Computed values

Os₅LaB₄ [No. 10]; DFT-PBE; V/N: 13 Å³ per atom
SnZnOsTi [No. 216]; DFT-r2SCAN; enthalpy of formation: -0.1 eV atom⁻¹
PbNaI₃ [No. 161]; r2SCAN+rVV10; total magnetic moment per atom: 0.0 Bohr magnetons per atom
La₂CN₃Cl [No. 65]; DFT-PBE; total magnetic moment per atom: 0.0 Bohr magnetons per atom